When a freestanding nanowire (growth direction [110], diameter 0.79 nm) of tetragonal Al$_{3}$Zr [I4/mmm] (D0_23, 16-atom axial repeat (Al$_{12}$Zr$_{4}$), T = 300 K, axial transport) is calculated with RPBE on rescaled r2SCAN geometries (remark: not checked against measurements; very sensitive to the Fermi level; run without spin, though it may be magnetic), the Sharvin conductance is 2.66 G₀, the area-specific ballistic conductance G$_{bal}$/A is 0.414 ×10¹⁵ S/m², the area-normalized ballistic conductance relative to bulk is 0.981 and the conductivity ratio σ/σ$_{bulk}$ assuming equal, constant relaxation times is 0.399.